DFT results

orthorhombic antipolar ZrO2 (space group No. 61, Pbca) containing yttrium on 6.25% of its cation sites and charge-balancing oxygen vacancies on 1.56% of its O sites, in-plane cell vectors of the polar phase's (001) plane scaled by +3% biaxial strain, own orientation of lowest energy, one special quasi-random Zr30Y2O63 cell | PBEsol (remark: not checked against measurements) | ΔE relative to the polar Pca2_1 film: -20.6 meV per formula unit
Ce-substituted Pbca Hf0.5Zr0.5O2 (antipolar orthorhombic), Ce/(all cations) = 6.25%, in-plane cell vectors of the polar phase's (001) plane scaled by +1% biaxial strain, own orientation of lowest energy, one special quasi-random Hf15Zr15Ce2O64 cell | HSE06 on r2SCAN+rVV10 geometries (remark: not checked against measurements) | ΔE relative to the polar Pca2_1 film: -6.0 meV per formula unit